Simulation summary

With r2SCAN, we obtain for 3R-AgRhO2 a magnitude of the O quadrupole coupling constant of 0.771 MHz and a highest-frequency O NQR line of 0.231 MHz.
With r2SCAN, we obtain for rhombohedral BaSrCa2In4 (space group R-3m, no. 166) a magnitude of the Sr quadrupole coupling constant of 1.34 MHz, a highest-frequency Sr NQR line of 0.223 MHz, a V_zz at the Ca nucleus of 0.06 ×10²¹ V/m², a quadrupole asymmetry parameter for calcium of 0.00, a magnitude of the Ca quadrupole coupling constant of 0.057 MHz and a highest-frequency Ca NQR line of 0.012 MHz.
Calculations on monoclinic BaNiPuO6 (space group C2/c, no. 15) with r2SCAN+U yield a magnitude of the Ni quadrupole coupling constant of 11.9 MHz and a highest-frequency Ni NQR line of 5.97 MHz.
With r2SCAN, we obtain for rhombohedral Ti3Nb3Si2 (space group R32, no. 155) a magnitude of the Nb quadrupole coupling constant of 115 MHz, a highest-frequency Nb NQR line of 19.2 MHz, a V_zz at the Si nucleus of 0.14 ×10²¹ V/m² and a quadrupole asymmetry parameter for silicon of 0.00.
Calculations on monoclinic CaGa2Br8 (space group C2/m, no. 12) with r2SCAN+rVV10 yield a magnitude of the Ga quadrupole coupling constant of 15.6 MHz and a highest-frequency Ga NQR line of 7.91 MHz.
Calculations on orthorhombic TaCoNiPt (space group Pmmm, no. 47) with r2SCAN yield a magnitude of the Co quadrupole coupling constant of 25.0 MHz, a highest-frequency Co NQR line of 5.35 MHz, a V_zz at the Ni nucleus of -2.33 ×10²¹ V/m², a quadrupole asymmetry parameter for nickel of 0.90, a magnitude of the Ni quadrupole coupling constant of 9.12 MHz and a highest-frequency Ni NQR line of 5.14 MHz.
Calculations on TiMnCo2Pt2Al2 (space group P-4m2) with r2SCAN yield a magnitude of the Mn quadrupole coupling constant of 2.56 MHz, a highest-frequency Mn NQR line of 0.768 MHz, a V_zz at the Co nucleus of 0.92 ×10²¹ V/m², a quadrupole asymmetry parameter for cobalt of 0.08, a magnitude of the Co quadrupole coupling constant of 9.31 MHz and a highest-frequency Co NQR line of 1.99 MHz.
Calculations on monoclinic BaAg2SnSe2S2 (space group C2, no. 5) with r2SCAN+rVV10 yield a magnitude of the S quadrupole coupling constant of 18.9 MHz and a highest-frequency S NQR line of 10.4 MHz.